First-principles data

rev-vdW-DF2 predicts that the surface reaction RuCl4* → RuCl3* + Cl* on CsCl-type RuSi (110), Ru/Si-terminated, carrying 12.3 H per nm² beforehand (slab area 0.97 × 10⁻¹⁴ cm² per cell) (remark: the saddle has no imaginary mode on a rigid slab; the layer rearranges into a higher form than its reference, and a lower one may exist) has a r(Ru···Cl) of the scissile bond in the transition structure of 4.09 Å, a net Bader charge of the adsorbate at the transition state of -1.46 e and an E_ZPE(TS) − E_ZPE(IS) of -0.01 eV.